Calculated properties

We ran DFT-r2SCAN on Mg3NpN4 (I4/mmm) and found that its neptunium 6d occupation number per atom is 2.1, its centroid of the occupied Np 6d PDOS (E_VBM = 0) is -3.90 eV, its neptunium 5f occupation number per atom is 3.9, its centroid of the occupied Np 5f PDOS (E_VBM = 0) is -1.45 eV, its nitrogen 2p occupation number per atom is 4.3 and its centroid of the occupied N 2p PDOS (E_VBM = 0) is -2.57 eV.
We ran DFT-r2SCAN on La4RhPt2 (C2/m) (remark: metallic, and in good metals electrons carry most of the heat) and found that its B/G is 3.06, its vl is 2.80 km s⁻¹, its transverse sound velocity is 1.34 km s⁻¹, its average speed of sound is 1.50 km s⁻¹, its θD is 145 K and its amorphous limit of the lattice thermal conductivity is 0.32 W/mK.